Formula  Space group  System  Method  Remark  Result
BiAsO$_{4}$  #14  v$_{As}$ defect  HSE06 hybrid DFT  -  transition level above valence band (-1/-5) 2.43 eV; transition level below conduction band (-1/-5) 2.39 eV
theta-Al$_{2}$O$_{3}$  -  v$_{Al}$–Mg$_{Al}$ center  PBE0  Mg_Al–v_Al(-3) may not be converged; Mg_Al–v_Al can rearrange into a lower defect  transition level above valence band (-2/-3) 2.54 eV
ordered MgBr$_{0.5}$Cl$_{1.5}$  #166  H$_{i}$ defect  HSE06 hybrid DFT  further charges may be stable  transition level above valence band (+1/-1) 3.83 eV; transition level below conduction band (+1/-1) 2.69 eV
MgInAlTe$_{4}$  #82  Sc$_{Mg}$ defect  HSE06 hybrid DFT  -  transition level above valence band (+1/0) 1.70 eV; transition level below conduction band (+1/0) 0.48 eV; transition level above valence band (0/-1) 1.91 eV; transition level below conduction band (0/-1) 0.27 eV
chalcopyrite MgSnAs$_{2}$  -  H$_{i}$ defect  HSE06 hybrid DFT  -  transition level above valence band (+1/-1) 1.18 eV; transition level below conduction band (+1/-1) 0.12 eV
Pb2ZrTiO6  R3m  As on O's site, site 9b at 0.18 0.82 0.8  DD-RSH-CAM  further charges may be stable  transition level above valence band (+3/-1) 2.50 eV; transition level below conduction band (+3/-1) 1.86 eV
MgGeN$_{2}$  #122  Li$_{Mg}$ defect  HSE06 hybrid DFT  further charges may be stable  transition level above valence band (0/-1) 0.82 eV; transition level below conduction band (0/-1) 3.13 eV
zincblende GaAs  -  v$_{As}$–Sn$_{Ga}$ center  HSE06 hybrid DFT  Sn_Ga–v_As can rearrange into a lower defect  transition level above valence band (+2/0) 0.63 eV; transition level below conduction band (+2/0) 0.72 eV
Na$_{14}$Mg$_{2}$Te$_{9}$  #147  Na$_{i}$ defect  HSE06 hybrid DFT  -  transition level above valence band (+1/0) 2.95 eV; transition level below conduction band (+1/0) 0.08 eV
α-Mg$_{3}$N$_{2}$  -  Li$_{Mg}$ defect  DD-RSH-CAM  further charges may be stable  transition level above valence band (0/-1) 1.33 eV; transition level below conduction band (0/-1) 2.02 eV
cubic Sc$_{2}$O$_{3}$  -  v$_{O}$–F$_{O}$ center  r2SCAN meta-GGA  -  transition level above valence band (+3/+2) 2.45 eV; transition level above valence band (+2/+1) 3.25 eV; transition level above valence band (+1/0) 4.19 eV; transition level above valence band (0/-1) 4.59 eV; transition level above valence band (-1/-3) 4.81 eV
AgCu$_{2}$PS$_{4}$  #121  v$_{Cu}$ defect  HSE06 hybrid DFT  -  transition level above valence band (0/-1) 0.10 eV; transition level below conduction band (0/-1) 2.43 eV